amorphous mixed oxide of indium, gallium and zinc in the atomic proportions 10:1:1, O atom (bonded to 4 In; 3.42 Å from the defect) at interstitial H (charge -1; as H on metal; nearest metals In at 1.8 Å, In at 2.0 Å, Ga at 3.2 Å, In at 3.3 Å and Zn at 3.5 Å) / HSE06 on r2SCAN geometries (remark: such values missed their lab check; a learned potential made the glass; usually not the lowest form at this charge) / quadrupole coupling C_Q of ¹⁷O: 2.93 MHz